Boron at the carbon position in 3C-silicon carbide in F-43m, No. 216 (net spin 1 μB at charge 0 and 0 μB at charge -1) was studied in HISS + one-dimensional multiphonon theory with HSE06 coupling (remark: other routes probably dominate; such values missed their lab check badly, and real capture can be far faster), where its direct nonradiative multiphonon electron capture cross section at T = 300 K, initial charge state 0 equals 5e-22 cm².
Zirconium at the aluminum position in alpha-alumina (net spin 0 μB at charge +1 and 1 μB at charge 0) was studied in HSE06 + one-dimensional multiphonon theory (remark: the carrier changes its orbital on the way; from an extrapolated curve; other routes probably dominate; depends on where the coupling is taken; such values missed their lab check badly, and real capture can be far faster), where its direct nonradiative multiphonon electron capture cross section at T = 300 K, initial charge state +1 equals 2.8e-15 cm², its direct nonradiative multiphonon electron capture cross section at T = 150 K, initial charge state +1 equals 4.8e-15 cm², its direct nonradiative multiphonon electron capture cross section at T = 450 K, initial charge state +1 equals 2.4e-15 cm², its electron capture coefficient C_n at 300 K by direct multiphonon capture, initial charge state +1 equals 5.2e-08 cm³/s and its apparent activation energy for thermally activated electron capture, from σ_n(T) near 300 K, capture at charge +1 equals -0.01 eV.
Within HISS + one-dimensional multiphonon theory with HSE06 coupling, the complex formed by a gallium-site vacancy and germanium at the gallium position in wurtzite gallium nitride (net spin 3 μB at charge +1 and 2 μB at charge 0) (remark: the spin is unsure; such values missed their lab check badly, and real capture can be far faster) is found to have a hole trapping cross-section at 300 K, direct multiphonon mechanism, trap charge 0 before capture of 7.7e-17 cm².
Within HISS + one-dimensional multiphonon theory with HSE06 coupling, selenium at the oxygen position in monoclinic zirconia in P2_1/c, No. 14 (on the O site with 3 Zr neighbours at a mean 2.09 Å, net spin 0 μB at charge 0 and 1 μB at charge -1) (remark: from an extrapolated curve; near or past the s-wave limit, so it only shows fast capture; such values missed their lab check badly, and real capture can be far faster) is found to have a direct nonradiative multiphonon electron capture cross section at T = 300 K, initial charge state 0 of 1.8e-14 cm².